According to HSE06+D3(BJ), In at the Cd position (In_Cd) (next to 4 Te) in ordered Mg0.5Cd0.5S0.25Te0.75 (Pmm2, #25) (sublattice concentration 1/8) (remark: doubtful) has a total spin moment per cell of 1 μ_B.
At the DFT-PBE level, Pb at the Fe position (Pb_Fe) (site 2 of 2) in LaBiFe2O6 (R3, #146) (sublattice concentration 1/6) shows a total spin moment per cell of 3.998 μ_B and a largest local spin magnetic moment μ_spin of 3.722 μ_B.